Simulation summary

Ti2Al5 intermetallic (space group P-1, triclinic), neutral Al monovacancy (V_Al) (site 1 of 3), 28-atom supercell; HSE06; density of states within about 0.4 eV of the Fermi level: 0.463 states/eV per atom
RuNi5 (space group Pmmn), (010) surface, 11.2 Å film; HSE06 (remark: doubtful: it includes the strain energy of another functional's geometry); surface energy: 1.78 J/m²
NbAg intermetallic (space group Pm-3m, cubic); r2SCAN; density: 9.353 g/cm³; mean distance to the nearest neighbour: 2.850 Å; mean distance from Nb to its 8 nearest neighbours: 2.850 Å; mean distance from Ag to its 8 nearest neighbours: 2.850 Å
WCoNi2 intermetallic (space group I-4m2, tetragonal), neutral Ni monovacancy (V_Ni) (site 1 of 2), 32-atom supercell; r2SCAN; mean outward shift of the defect site's first shell of neighbours: -0.035 Å; largest shift of a host atom: 0.059 Å
W2TiMoSe8 (tungsten titanium molybdenum selenide) (space group Pmm2, orthorhombic), neutral W interstitial (W_i), 24-atom supercell, elemental reference states; PET-OMAD-S (machine-learned potential) (remark: doubtful: it includes the strain energy of another functional's geometry); formation energy: 2.00 eV
VRuO3 (vanadium ruthenium oxide) (space group P-1, triclinic), (010)-oriented surface, 4.2 Å slab; PBEsol; electron affinity: 5.13 eV
Mg2Nb2O7 (magnesium niobium oxide) (space group C2/m, monoclinic), (010)-oriented surface, 4.4 Å slab; HSE06; mean distance to the nearest neighbour: 1.875 Å; distance between the film's outermost nuclei: 2.982 Å; shortest distance between two atoms: 1.811 Å
Zr3Pt2PdZn3 intermetallic (space group P31m, trigonal), substitutional Al impurity at the Zn site (Al_Zn), 1 in every 9 substituted; PBEsol; density of states within about 0.4 eV of the Fermi level: 0.614 states/eV per atom
HfTiF6 (space group Fm-3m); r2SCAN (remark: doubtful: the run may have ended in a false, metastable or unconverged electronic or spin state); density of states within about 0.4 eV of the Fermi level: 0.471 states/eV per atom; spin polarisation near the Fermi level: 100 %
CaVO3, (100) film, about 8 Å thick, with Se for the outermost O; HSE06 (remark: doubtful); ionization energy: 5.69 eV
3R-CuCNS; GW (G0W0 from PBEsol); computed band gap: 3.11 eV; vs experiment: optical gap 3.6 eV (β, p-type, absorption edge at 345 nm, diffuse reflectance)
CsHg2GaSe4 (cesium mercury gallium selenide) (space group I222, orthorhombic), (001)-oriented surface, 9.1 Å slab; PBEsol; computed band gap: 1.66 eV
paraelectric SnPS3, substitutional Si impurity at the P site (Si_P), 1 in every 8 substituted; HSE06; computed widest gap near the Fermi level: 2.356 eV; computed gap between filled and empty levels: 0.000 eV
Ti3Te (titanium telluride) (space group Pm-3n, cubic), neutral interstitial B atom (B_i), 32-atom host supercell, Ti-rich regime; PBEsol; formation energy: 1.82 eV
HfZrTa2Se8 (hafnium zirconium tantalum selenide) (space group C2/m, monoclinic), two-dimensional (2D) nanosheet, 1-layer-thick film; rVV10; density of states within about 0.2 eV of the Fermi level: 0.404 states/eV per atom
ScIn2Ga2N5 (space group Cm), Al substituting for In (site 2 of 2), 1 in 6; r2SCAN; lattice constant a: 11.02 Å; lattice constant b: 3.336 Å; lattice constant c: 8.226 Å; mean distance from the doped site to its 4 nearest neighbours: 1.913 Å; change in volume per atom: -2.628 %
In2BiSe (indium bismuth selenide) (space group C2/m, monoclinic); r2SCAN; bulk modulus: 52 GPa
Sc2Ir3Ga intermetallic (space group P-3m1, trigonal), substitutional Sn impurity at the Ga site (Sn_Ga), 1 in every 6 substituted; r2SCAN; substitution energy: 0.84 eV
Ir8Ag5Rh (space group Amm2); r2SCAN; mean distance from Ag to its 12 nearest neighbours: 2.848 Å
kotulskite (palladium monotelluride) (space group P63/mmc, hexagonal), substitutional vanadium impurity at the Pd site, 1 in every 16 substituted; SevenNet-0 (machine-learned potential); substitution energy: 0.07 eV
L12 titanium trialuminide (space group Pm-3m, cubic), substitutional Bi impurity at the Ti site (Bi_Ti), 1 in every 8 substituted; PBEsol; substitution energy: 4.10 eV
Al2SnSe (aluminum tin selenide) (space group I-42d, tetragonal); r2SCAN-L; electron effective mass: 0.10 electron masses
La3YZn3Ga intermetallic (space group R3m, rhombohedral); rVV10 (remark: doubtful: it includes the strain energy of another functional's geometry); energy of mixing from La4Zn3Ga and Y4Zn3Ga in the R-3m structure: 15.34 meV/atom
iridium monosilicide (IrSi) (space group P21/c, monoclinic), (010)-oriented surface, 6.8 Å slab; PBEsol; surface energy: 2.18 J/m²
alpha-BFO, substitutional Li impurity at the Bi site (Li_Bi), 1 in every 8 substituted; optB88-vdW; net spin moment of the cell: 2 μB; largest spin moment on one atom: 3.578 μB
InGa4Al intermetallic (space group C2/m, monoclinic), (100)-oriented surface, 6.8 Å slab; PET-OMAD-S (machine-learned potential); surface energy: 0.49 J/m²
Sc4As3Se (space group Cmmm, orthorhombic), neutral Se monovacancy (V_Se), 32-atom supercell, elemental reference states; r2SCAN; formation energy: 4.47 eV
Sr4As3PF4 (space group Cm, monoclinic); PBEsol (remark: doubtful: it relaxed to a cell whose proportions differ from the given one's by over 8%); density of states within about 0.4 eV of the Fermi level: 0.160 states/eV per atom; energy of mixing from SrAsF and SrPF in the Cmcm structure: 4.309 meV/atom
Ga2S2Te(010) (space group Cc, monoclinic), 10.4 Å slab; HSE06; mean distance to the nearest neighbour: 2.299 Å; distance between the film's outermost nuclei: 9.536 Å; shortest distance between two atoms: 2.068 Å
Pt3Si (platinum silicide) (space group Pnma, orthorhombic), (001)-oriented surface, 8.3 Å slab; r2SCAN; surface energy: 1.74 J/m²
AuCuSeS3 (space group P21/m), (001) surface, 22.9 Å film; r2SCAN+rVV10; surface energy: 0.44 J/m²
RbAgSiF6 (space group P312, trigonal), neutral interstitial O atom (O_i), 27-atom supercell; PBEsol; net spin moment of the cell: 2 μB; largest spin moment on one atom: 0.892 μB